According to PBEsol, NaTl3Cu4Te2O12 [C2/m] (remark: not the ground state) has a highest spin magnetic moment among all atomic sites of 0.579 Bohr magnetons.
At the PBEsol level, the (311) facet of CmO2 [Fm-3m] (film 9.7 angstroms in thickness) shows a highest spin magnetic moment among all atomic sites of 5.832 Bohr magnetons.
According to r²SCAN, ZnCrPO5 [P-1] has a highest spin magnetic moment among all atomic sites of 2.472 Bohr magnetons.
According to PBEsol+SOC, MgCdCoAs2O8 [P1] has a highest spin magnetic moment among all atomic sites of 2.567 Bohr magnetons and a max. abs. orbital moment on a single atom of 0.151 Bohr magnetons.
At the LDA level, a two-dimensional (2D) nanosheet of MgMoF6 [C2/m] (layer number N = 1) shows a highest spin magnetic moment among all atomic sites of 1.028 Bohr magnetons.
According to HISS, the (100) facet of Ni2PtF8 [C2/m] (film 9.2 angstroms in thickness) (remark: not the ground state) has a highest spin magnetic moment among all atomic sites of 1.814 Bohr magnetons.
According to HSE12, CuCoCl3Br [P1] has a highest spin magnetic moment among all atomic sites of 2.637 Bohr magnetons.
At the HSE06 level, Tl2MnCl6 [Fm-3m] shows a highest spin magnetic moment among all atomic sites of 3.198 Bohr magnetons.
At the r²SCAN+rVV10 level, rutile NiF2 [P42/mnm] shows a highest spin magnetic moment among all atomic sites of 1.738 Bohr magnetons. As measured, NiF2 (P42/mnm) has an ordered moment of 2 μB (tetragonal, for Ni, 23 K).
According to HSE06, K2MnCl6 (potassium hexachloromanganate(IV)) [Fm-3m] has a highest spin magnetic moment among all atomic sites of 3.231 Bohr magnetons.
At the HISS level, a substitutional tantalum impurity at the silver site in delafossite silver aluminium oxide [R-3m] (1/7 substitution) (remark: doubtful: differences from other cells or methods may come from unequal k-meshes, smearings or other settings) shows a highest spin magnetic moment among all atomic sites of 0.732 Bohr magnetons.
At the HSE06 level, a substitutional niobium impurity at the tungsten site in WVO4 [P-42_1m] (dopant: Nb, 12.5%) shows a highest spin magnetic moment among all atomic sites of 1.853 Bohr magnetons.
At the r²SCAN+D3(BJ) level, Ta2VO6 [C2/m] shows a highest spin magnetic moment among all atomic sites of 2.359 Bohr magnetons.
According to r²SCAN, the (11-20) facet of RbCoBiCl6 [P312] (film 10.0 angstroms in thickness) has a highest spin magnetic moment among all atomic sites of 2.632 Bohr magnetons.
According to r²SCAN, NaNiAsO4 [P-1] has a highest spin magnetic moment among all atomic sites of 1.689 Bohr magnetons.
According to SOGGA, a substitutional manganese impurity at the tin site in L12 Pd3Sn (1/8 substitution) has a highest spin magnetic moment among all atomic sites of 3.948 Bohr magnetons.
At the PBEsol level, a neutral hydrogen-site vacancy (next to 6 H and 3 Lu) in LuH3 (lutetium(III) hydride) [P-3c1] (24 atoms per supercell) shows a highest spin magnetic moment among all atomic sites of 0.053 Bohr magnetons.
At the HSEsol level, a two-dimensional (2D) nanosheet of MnAs2F12 [P-1] (2-layer-thick film) shows a highest spin magnetic moment among all atomic sites of 4.471 Bohr magnetons.
According to HSE06, a sheet of MnPtSe4 [C2/m] (2 layers) (remark: not the ground state) has a highest spin magnetic moment among all atomic sites of 3.703 Bohr magnetons.
According to PBEsol, a thin (100)-oriented layer of VZnGa2 (ca. 9 Å thick, outermost vanadium exchanged for titanium) (remark: doubtful) has a highest spin magnetic moment among all atomic sites of 0.552 Bohr magnetons.
According to r²SCAN+D3(BJ), a neutral vanadium-site vacancy (next to 3 S and 3 Se) in WVS3Se [P3m1] (36 atoms per supercell) has a highest spin magnetic moment among all atomic sites of 0.939 Bohr magnetons.
At the r²SCAN level, a substitutional silver impurity at the copper site in YCuF6 [R-3] (1/4 substitution) shows a highest spin magnetic moment among all atomic sites of 1.268 Bohr magnetons.
According to AM05, a neutral hydrogen-site vacancy in SrPtH4 [Immm] (36 atoms per supercell) has a highest spin magnetic moment among all atomic sites of 0.339 Bohr magnetons.
According to PBEsol+SOC, the (11-20) facet of BaMnPtO6 [P312] (film 7.7 angstroms in thickness) has a highest spin magnetic moment among all atomic sites of 2.513 Bohr magnetons and a max. abs. orbital moment on a single atom of 0.031 Bohr magnetons.